Computed values

[r²SCAN] Ba3 O9 Ti2 Zr1 (space group Amm2), biaxial ε∥ = +2%, (001) plane: distance from Ti to its farthest first-shell neighbor = 2.145 Å, ε⊥ (normal to the (001) plane) = -0.911 %
[r²SCAN] Sr3ZrHfTiO9 (space group Amm2), -1.5% biaxial strain in the (100) plane: distance from Ti to its farthest first-shell neighbor = 2.050 Å, ε⊥ (normal to the (100) plane) = 0.860 %
[r²SCAN] HfTi3O8 (space group Cmmm), -1.5% biaxial strain in the (100) plane: distance from Ti to its farthest first-shell neighbor = 1.978 Å, ε⊥ (normal to the (100) plane) = 0.591 %
[GGA-PBE] S4 Sn1 Ti1 (space group Imma), [010] axis strained uniaxially by +0.5%: distance from Ti to its farthest first-shell neighbor = 2.493 Å, average strain perpendicular to the loading direction = -0.129 %
[GGA-PBEsol] Hf1 Mg1 O5 Ti1 (space group Amm2), biaxial ε∥ = -2%, (100) plane: distance from Ti to its farthest first-shell neighbor = 2.137 Å, ε⊥ (normal to the (100) plane) = 1.540 %
[LDA] O6 Ti1 Zr2 (space group Immm), P = 10 GPa: distance from Ti to its farthest first-shell neighbor = 2.089 Å, relative change in volume ΔV/V0 = -3.350 %
[GGA-PBE] ordered Zr0.5Ti0.5Si2 (space group F222), [100] axis strained uniaxially by -2.4%: distance from Ti to its farthest first-shell neighbor = 3.303 Å, average strain perpendicular to the loading direction = 0.406 %
[LDA] orthorhombic BaTiO3: distance from Ti to its farthest first-shell neighbor = 2.084 Å
[PBE+D3(BJ)] alpha-TiNBr (space group Pmmn), +1.5% biaxial strain in the (001) plane: distance from Ti to its farthest first-shell neighbor = 2.025 Å, ε⊥ (normal to the (001) plane) = -1.179 %
[r²SCAN] O5 Ti1 W1 (space group Pmm2), [010] axis strained uniaxially by -1.6%: distance from Ti to its farthest first-shell neighbor = 1.791 Å, average strain perpendicular to the loading direction = 0.397 %
[GGA-PBE] O8 Ti1 V1 W2 (space group Pmmm), biaxial ε∥ = -3%, (001) plane (remark: doubtful): distance from Ti to its farthest first-shell neighbor = 2.006 Å, ε⊥ (normal to the (001) plane) = 1.111 %
[GGA-PBEsol] ordered Zr0.2Ti0.8N (space group Immm), P = 3 GPa: distance from Ti to its farthest first-shell neighbor = 2.173 Å, relative change in volume ΔV/V0 = -1.010 %